## ZnAgK2F6 (I4/m, #87), bands: r2scan
DFT (r2SCAN) results
bandwidth W of the frontier d band: 0.55 eV
largest hopping integral in the frontier d bands: 0.046 eV
number of dimensions spanned by the strong hopping paths: 2
energy spread of the frontier d-orbital levels: 0.00 eV

## potassium tetrafluoroargentate(II) (K2AgF4) (P21/c, #14), bands: r2scan
DFT (r2SCAN) results
bandwidth W of the frontier d band: 0.52 eV
largest hopping integral in the frontier d bands: 0.084 eV
number of dimensions spanned by the strong hopping paths: 1
energy spread of the frontier d-orbital levels: 0.00 eV